Simulation summary

Pnma TiSi(001) on R-3m LaCuO2(01-12) by r2SCAN+rVV10 with HSE06 band edges (remark: this method failed a lab check: a barrier's change between two metals on one substrate) => n-SBH 1.29 eV, p-SBH 2.53 eV
FePt(001)/InGaP2(100) [zincblende (110)], fit 3 by r2SCAN+rVV10 with HSE06 band edges (remark: this method failed a lab check: a barrier's change between two metals on one substrate) => n-SBH 0.828 eV, p-SBH 0.952 eV
Fm-3m TiN(100) on Pm-3m RbAu(110) by r2SCAN+rVV10 with HSE06 band edges (remark: this method failed a lab check: a barrier's change between two metals on one substrate) => n-SBH -0.125 eV, p-SBH 0.305 eV
ZrSi2(021)/Y2SiO5(11-1) by r2SCAN+rVV10 with HSE06 band edges (remark: this method failed a lab check: a barrier's change between two metals on one substrate) => n-SBH 2.14 eV, p-SBH 4.42 eV
Pb(100)/BaB2Se6(001) by r2SCAN+rVV10 with HSE06 band edges (remark: this method failed a lab check: a barrier's change between two metals on one substrate) => n-SBH 0.643 eV, p-SBH 1.95 eV
Au(111)/Li2PdO2(011) by r2SCAN+rVV10 with HSE06 band edges (remark: this method failed a lab check: a barrier's change between two metals on one substrate) => n-SBH 1.59 eV, p-SBH 1.65 eV
NiAl(110)/Ba2ZnN2(001) by r2SCAN+rVV10 with HSE06 band edges (remark: this method failed a lab check: a barrier's change between two metals on one substrate) => n-SBH 0.978 eV, p-SBH 0.206 eV
HfMo2(111)/BaAu2O4(110) by r2SCAN+rVV10 with HSE06 band edges (remark: this method failed a lab check: a barrier's change between two metals on one substrate) => n-SBH 1.19 eV, p-SBH 1.82 eV
PdAs2(110)/RbLuO2(0001) by r2SCAN+rVV10 with HSE06 band edges (remark: this method failed a lab check: a barrier's change between two metals on one substrate) => n-SBH 4.42 eV, p-SBH 0.752 eV
bcc W(100)/ferroelectric orthorhombic ZrO2(100) by r2SCAN+rVV10 with HSE06 band edges (remark: this method failed a lab check: a barrier's change between two metals on one substrate) => n-SBH 1.48 eV, p-SBH 4.02 eV
Re(0001)/cubic SrZrO3(110) by r2SCAN+rVV10 with HSE06 band edges (remark: this method failed a lab check: a barrier's change between two metals on one substrate) => n-SBH 0.949 eV, p-SBH 3.90 eV
Os(0001)–TiO2-ended cubic perovskite-type SrTiO3(001) interface by r2SCAN+rVV10 with HSE06 band edges => n-SBH 0.421 eV
hexagonal La(0001)/monoclinic ZrO2(110) by r2SCAN+rVV10 with HSE06 band edges (remark: this method failed a lab check: a barrier's change between two metals on one substrate) => n-SBH 0.532 eV, p-SBH 4.67 eV
R-3m Bi4Se3(0001) on R-3 CaSnO3(0001) by r2SCAN+rVV10 with HSE06 band edges (remark: this method failed a lab check: a barrier's change between two metals on one substrate) => n-SBH 2.69 eV, p-SBH 2.11 eV
Tm(10-10)/trigonal Pr2O3(01-11) by r2SCAN+rVV10 with HSE06 band edges (remark: this method failed a lab check: a barrier's change between two metals on one substrate; 4f levels left out) => n-SBH 0.990 eV, p-SBH 4.21 eV
Sr contact on GaP(001) by r2SCAN with HSE06 band edges (remark: this method failed a lab check: a barrier's change between two contacts on one III–V crystal; this method failed a lab check: a barrier's change between two nitrides or other such compounds on Si or Ge) => n-SBH 1.34 eV, p-SBH 0.897 eV
amorphous Si1O1.45N0.36 on GaN by r2SCAN with hybrid band edges (remark: a learned potential made the glass; this method failed a lab check: barrier for electrons) => conduction band lineup (insulator measured from the semiconductor) 3.62 eV
ThGe(100)/AgSbF6(100) by r2SCAN+rVV10 with HSE06 band edges (remark: this method failed a lab check: a barrier's change between two metals on one substrate) => n-SBH 0.151 eV, p-SBH 3.19 eV
TiSi2 contact on ZnSe(110) by r2SCAN with HSE06 band edges (remark: this method failed a lab check: a barrier's change between two contacts on one III–V crystal; this method failed a lab check: a barrier's change between two nitrides or other such compounds on Si or Ge) => n-SBH 0.901 eV, p-SBH 1.39 eV
I4/mcm W2B(001) on F-43m AlP(100) by r2SCAN+rVV10 with HSE06 band edges (remark: this method failed a lab check: a barrier's change between two metals on one substrate) => n-SBH 0.934 eV, p-SBH 1.33 eV
Rh2Ge on Si(111) by r2SCAN with HSE06 band edges => n-SBH 0.709 eV, p-SBH 0.410 eV
LaSe(100)/La2SiO5(010) by r2SCAN+rVV10 with HSE06 band edges (remark: this method failed a lab check: a barrier's change between two metals on one substrate) => n-SBH 1.06 eV, p-SBH 5.18 eV
Ti(0001)–rock salt-type NaF(001) interface by r2SCAN+rVV10 with HSE06 band edges => n-SBH 1.70 eV
monolayer phosphorene/Y(0001) by r2SCAN+rVV10 with HSE06 band edges (remark: the sheet didn't stay whole; this method failed a lab check: a barrier's change between two contacts, against spectra) => n-SBH 0.744 eV, p-SBH 0.773 eV